Within r2SCAN, TiAuAl (P-6m2) is found to have a volumetric mass density of 9.117 g/cm3, an average nearest-neighbor distance ⟨d_NN⟩ of 2.659 angstrom, an a of 4.367 angstrom, a unit cell dimension c of 2.998 angstrom and a minimum pair distance r_min around Au sites of 2.521 angstrom.

Within PET-OMat-S+D3(BJ) (machine-learned potential), Li2TeIBr5 (Cm) (-1% uniaxial strain along [100]) is found to have a softest optical mode frequency at q = 0 (negative if unstable) of 57.06 1/cm.